crystal, symmetry, system, theory, remark, result
ferroelectric LiTaO3, No. 161, Co_Ta, r2SCAN meta-GGA, -, "distance from the Co atom to its nearest neighbour, O (charge +4) 1.67 Å; displacement of the Co atom from the lattice site (charge +4) 0.64 Å; distance from the Co atom to its nearest neighbour, O (charge +1) 1.76 Å; displacement of the Co atom from the lattice site (charge +1) 0.01 Å; distance from the Co atom to its nearest neighbour, O (charge 0) 1.80 Å; displacement of the Co atom from the lattice site (charge 0) 0.02 Å"
ordered inverse spinel Zn2SnO4, No. 91, Co_Sn, r2SCAN meta-GGA, this charge state isn't settled, "distance from the Co atom to its nearest neighbour, O (charge +3) 1.86 Å; displacement of the Co atom from the lattice site (charge +3) 0.22 Å"